First-principles data

| crystal | case | method | remark | shortest Si-Ni bond distance [Å] | longest Si–Ni bond [Å] | bond distance R(Si–Si) [Å] | surface–adsorbate Si–Cl bond length [Å] |
|---|---|---|---|---|---|---|---|
| clean NiSi(010) surface (indexed in Pnma with b as the shortest axis) | surface Si atom (bonded to 4 Ni and Si, and to Cl of the adsorbate; 0.1 Å above the adsorbate-free surface's top heavy atom) beside reacted SiMe2Cl2 (split into C2H6ClSi (on Ni and Si) and Cl (on Si)), at a coverage of 0.89/nm² | r2SCAN+rVV10 | the thin slab distorts; the surface is metastable, as it has a lower form; other products may be lower | 2.26 | 2.44 | 2.47 | 2.11 |